When Al4IrRh (#12) is calculated with r2SCAN+SOC, the density of states N(E) averaged over approximately EF ± 0.2 eV is 0.196 states/eV per atom.

We ran HSE06 on the (100) surface of YCuBC (P4/nmm) (8.9 Å film) (remark: doubtful: it includes the strain energy of another functional's geometry) and found that its surface energy σ is 2.02 J m⁻².

When GaO2V (#166) is calculated with PBEsol, the formation energy per atom is -1.80 eV atom⁻¹.

We ran HSE12 on the CsSSe2V(010) surface (#2) (13.1 Å film) and found that its net magnetization is 0.30 Bohr magnetons per atom.

When the (010) surface of Mo2SiGe3 (Cm) (6.5 Å film) is calculated with r²SCAN, the density of states N(E) averaged over approximately EF ± 0.2 eV is 0.692 states/eV per atom.

When the Ag9Cu(110) surface (#83) (4.5 Å film) is calculated with r2SCAN+D3(BJ)-ATM+SOC (remark: doubtful: the k-mesh, or the interpolation on it, may be too coarse), the density of states N(E) averaged over approximately EF ± 0.2 eV is 0.232 states/eV per atom.

We ran r2SCAN+rVV10 on the (110) surface of Ti5Ni3 (P4/mmm) (4.2 Å film) and found that its surface energy σ is 2.15 J m⁻².

When the (0001) surface of Ru (R-3m) (4.3 Å film) is calculated with HISS, the work function φ is 5.26 eV. In experiments on Ru (hcp, P63/mmc), the work function is 5.4 eV (single crystal, (0001) face).